Computed values

r²SCAN gives tetragonal Ag2AlBSe4 (space group I-4, tetragonal) a √⟨u_c²⟩ of Se at 298 K of 0.122 Å and an rms displacement of Se perpendicular to c at 298 K of 0.105 Å. r²SCAN gives orthorhombic AgHg2BS4 (space group Pmn21, orthorhombic) an rms vibrational amplitude of B in the a direction at 298 K of 0.102 Å, an rms displacement of B along the b axis at 298 K of 0.097 Å, a √⟨u_c²⟩ of B at 298 K of 0.097 Å, an rms vibrational amplitude of S in the a direction at 298 K of 0.119 Å, an rms displacement of S along the b axis at 298 K of 0.128 Å and a √⟨u_c²⟩ of S at 298 K of 0.110 Å.